Simulation summary

Calculations on the (0001) surface of LaHf3N4 (R-3m) with r2SCAN meta-GGA yield a WF of 3.11 eV.
Calculations on Ca6Zn2N (311) (Fm-3m, no. 225) with r2SCAN meta-GGA yield a WF of 2.84 eV.
With r2SCAN meta-GGA, we obtain for CaPt4Ge2 (211) (P42/mnm, no. 136) a WF of 4.44 eV.
With r2SCAN meta-GGA, we obtain for B11 TiAu (111) a WF of 4.08 eV.
Calculations on the (023) surface of YSc2O4 (Cmcm) with r2SCAN meta-GGA yield a WF of 3.53 eV.
With r2SCAN meta-GGA, we obtain for the (010) surface of GdPdZn2 (Cmcm) a WF of 2.97 eV.
Calculations on FeCo (01-12) (R-3m, no. 166) with r2SCAN meta-GGA yield a WF of 5.11 eV.
Calculations on a (130) slab of nickelphosphide (Ni3P) (spin polarization neglected) with r2SCAN meta-GGA yield a WF of 4.75 eV.
Calculations on TbAgGa2 (101) (Pnma, no. 62) with r2SCAN meta-GGA yield a WF of 3.63 eV.
With r2SCAN meta-GGA, we obtain for Ru2Ge3 (112) (P-4c2, no. 116) a WF of 4.53 eV.
Calculations on the (01-15) surface of Zr3TiN4 (R-3m) with DFT (PBEsol) yield a WF of 2.75 eV.
With r2SCAN meta-GGA, we obtain for Mn5Ga (041) (Cmmm, no. 65) a WF of 3.82 eV.